Simulation summary

crystal, space group, functional, remark, result
Ca2AgGe, Amm2, LAK, -, density of states N(E) averaged over approximately EF ± 0.2 eV 0.511 states/eV per atom; mean Fermi velocity ⟨vF⟩ 4.235 10⁵ m/s
NiAg, R-3m, PBE, doubtful, density of states N(E) averaged over approximately EF ± 0.2 eV 0.971 states/eV per atom; spin polarization near the Fermi level -43.00 %